Calculated properties

With HSE06 on r²SCAN geometries, we obtain for an O atom (bonded to 1 Ga and 3 Zn; 3.32 Å from the defect) at an O vacancy holding one H (charge -1; as H on metal; the missing O was bonded to 2 Ga and 1 Zn; nearest metals Zn at 1.7 Å, Ga at 1.9 Å, Zn at 2.5 Å, Zn at 3.0 Å and Ga at 3.1 Å) in amorphous gallium-zinc oxide (1:1 Ga:Zn) (remark: such values missed their lab check; a learned potential made the glass; metals trap two of the electrons; includes a lasting rearrangement of the glass) a ¹⁷O NMR quadrupolar coupling parameter C_Q of 3.45 MHz.